Ir(111), with a quarter layer of O in fcc hollows (2×2), Ga atom (in Cl2Ga; bonded to 2 Cl, and to 2 Ir of the surface) of reacted GaCl3 (split into Cl2Ga (on Ir) and Cl (on Ir)), coverage 0.98 per nm² by r²SCAN+rVV10 (remark: other products may be lower) → shortest bond length Ga-Cl 2.10 Å, longest bond length Ga-Cl 2.35 Å, shortest bond length Ga-Ir (to the surface) 2.49 Å, longest bond length Ga-Ir (to the surface) 2.51 Å, height above the adsorbate-free surface's top heavy atom 0.9 Å